Calculated properties

Task: estimate the rev-vdW-DF2 result for Ru(Me-amd)(CO) adsorbed on Ru/Si-terminated CsCl-type RuSi(110) (Me-amd: N,N'-dimethylacetamidinate).
Answer: Ru-C bond length of the adsorbed species 1.87 angstrom and C-O bond length of the adsorbed species 1.17 angstrom